r²SCAN gives an In atom (bonded to 6 O; to 5 O without the defect; 3.76 Å from the defect) at interstitial H (charge -1; as H on metal; nearest metals In at 1.8 Å, In at 2.2 Å, In at 2.8 Å, Ga at 3.6 Å and In at 3.6 Å) in a-In–Ga–Zn–O with cation ratio In:Ga:Zn = 3:1:1 (remark: not checked against measurements; a learned potential made the glass; the structure isn't a minimum in HSE06; usually not the lowest form at this charge; includes a lasting rearrangement of the glass; without the cell's charged background, about 0.2 eV higher per unit of positive charge; with the core hole its sign may differ) an initial-state In 1s core-level shift (CLS) from the mean In binding energy in the defect-free film of 0.35 eV and an initial-state ΔBE(In 1s) vs. the same atom without the defect of -0.14 eV.

r²SCAN predicts that an In atom (bonded to 6 O; to 5 O without the defect; 3.83 Å from the defect) at an O vacancy (charge +2; the missing O was bonded to 1 In and 2 Ga; nearest metals In at 2.0 Å, Ga at 2.3 Å, Ga at 2.5 Å, Ga at 3.5 Å and Ga at 3.7 Å) in amorphous In-Ga-Zn oxide (In:Ga:Zn = 2:3:1) (remark: not checked against measurements; a learned potential made the glass; includes a lasting rearrangement of the glass; without the cell's charged background, about 0.2 eV higher per unit of positive charge; with the core hole its sign may differ) has an initial-state In 1s core-level shift (CLS) from the mean In binding energy in the defect-free film of -0.02 eV and an initial-state ΔBE(In 1s) vs. the same atom without the defect of -0.01 eV.

r²SCAN predicts that an In atom (bonded to 6 O; 3.71 Å from the defect) at interstitial H (charge -1; as H on metal; nearest metals In at 1.8 Å, Ga at 1.9 Å, Ga at 2.3 Å, In at 2.6 Å and Ga at 3.7 Å) in a-In–Ga–Zn–O with cation ratio In:Ga:Zn = 3:2:1 (remark: not checked against measurements; a learned potential made the glass; usually not the lowest form at this charge; includes a lasting rearrangement of the glass; without the cell's charged background, about 0.2 eV higher per unit of positive charge; with the core hole its sign may differ) has an initial-state In 1s core-level shift (CLS) from the mean In binding energy in the defect-free film of 0.18 eV and an initial-state ΔBE(In 1s) vs. the same atom without the defect of -0.04 eV.

r²SCAN predicts that an In atom (bonded to 6 O; 2.63 Å from the defect) at interstitial H (charge +1; as a hydroxyl; nearest metals Ga at 2.3 Å, In at 2.4 Å, In at 2.6 Å, Ga at 2.7 Å and In at 2.9 Å) in amorphous In-Ga mixed oxide with a molar In-to-Ga ratio of 1:2 (remark: not checked against measurements; a learned potential made the glass; without the cell's charged background, about 0.2 eV higher per unit of positive charge; with the core hole its sign may differ) has an initial-state In 1s core-level shift (CLS) from the mean In binding energy in the defect-free film of -0.47 eV and an initial-state ΔBE(In 1s) vs. the same atom without the defect of 0.24 eV.

r²SCAN gives an In atom (bonded to 6 O; 3.62 Å from the defect) at interstitial H (charge +1; as a hydroxyl; nearest metals Zn at 2.4 Å, In at 2.7 Å, In at 2.8 Å, In at 3.0 Å and In at 3.5 Å) in amorphous In-Zn oxide (In:Zn = 5:1) (remark: not checked against measurements; a learned potential made the glass; without the cell's charged background, about 0.2 eV higher per unit of positive charge; with the core hole its sign may differ) an initial-state In 1s core-level shift (CLS) from the mean In binding energy in the defect-free film of -0.13 eV and an initial-state ΔBE(In 1s) vs. the same atom without the defect of 0.00 eV.

r²SCAN gives an In atom (bonded to 5 O; 3.03 Å from the defect) at an O vacancy holding two H (charge +2; as one H on metal and a hydroxyl; the missing O was bonded to 3 In and 1 Zn; nearest metals In at 2.1 Å, In at 2.1 Å, Zn at 2.5 Å, In at 2.6 Å and Zn at 3.2 Å) in a-In–Ga–Zn–O with cation ratio In:Ga:Zn = 2:1:3 (remark: not checked against measurements; a learned potential made the glass; without the cell's charged background, about 0.2 eV higher per unit of positive charge; with the core hole its sign may differ) an initial-state In 1s core-level shift (CLS) from the mean In binding energy in the defect-free film of 0.39 eV and an initial-state ΔBE(In 1s) vs. the same atom without the defect of 0.14 eV.

r²SCAN predicts that an In atom (with a share of the trapped electrons; neighbours O at 2.12, 2.13, 2.15 and 2.36 Å; nearest metal In at 2.90 Å; 1.72 Å from the defect) at an O vacancy holding one H (charge -1; as H on metal; the missing O was bonded to 4 In; nearest metals In at 1.7 Å, In at 1.8 Å, In at 2.2 Å, In at 2.4 Å and Zn at 3.2 Å) in a-In–Ga–Zn–O with cation ratio In:Ga:Zn = 5:1:3 (remark: not checked against measurements; a learned potential made the glass; it may ionize in a larger cell; metals trap two of the electrons, and in HSE06 such forms are almost never as stable as charge +1; without the cell's charged background, about 0.2 eV higher per unit of positive charge; with the core hole its sign may differ) has an initial-state In 1s core-level shift (CLS) from the mean In binding energy in the defect-free film of 0.20 eV and an initial-state ΔBE(In 1s) vs. the same atom without the defect of 0.17 eV.

r²SCAN predicts that an In atom (bonded to 5 O; 2.85 Å from the defect) at interstitial H (charge +1; as a hydroxyl; nearest metals Ga at 2.3 Å, In at 2.6 Å, In at 2.8 Å, Ga at 3.1 Å and In at 3.2 Å) in amorphous In-Ga-Zn oxide (In:Ga:Zn = 2:1:1) (remark: not checked against measurements; a learned potential made the glass; includes a lasting rearrangement of the glass; without the cell's charged background, about 0.2 eV higher per unit of positive charge; with the core hole its sign may differ) has an initial-state In 1s core-level shift (CLS) from the mean In binding energy in the defect-free film of -0.17 eV and an initial-state ΔBE(In 1s) vs. the same atom without the defect of 0.04 eV.